Calculated properties

crystal; space group; system; method; remark; result
ZrTiN; Cmmm; substitutional oxygen impurity at the nitrogen site (ON) (next to 2 Ti and 4 Zr), with 25% oxygen; DFT-r2SCAN; -; N(E) within ~0.4 eV of EF 0.502 states/eV per atom
In4AlP5; R3m; (11-20) surface, 6.2 Å film; DFT-PBEsol; doubtful: it includes the strain energy of another functional's geometry; surface formation energy 0.75 J/m²